{"formula": "a-InGaZnO4 (cooling rate 3 K/ps)", "case": "Ga atom (bonded to 4 O; 3.76 Å from the defect) at an O vacancy holding one H (charge +1; as H on metal; the missing O was bonded to 2 In, 1 Ga and 1 Zn; nearest metals In at 2.1 Å, Zn at 2.2 Å, Ga at 2.2 Å, In at 2.8 Å and Ga at 3.3 Å)", "xc": "HSE06 on r2SCAN geometries", "remark": "such values missed their lab check; a learned potential made the glass; includes a lasting rearrangement of the glass", "⁷¹Ga C_Q [MHz]": -15.9}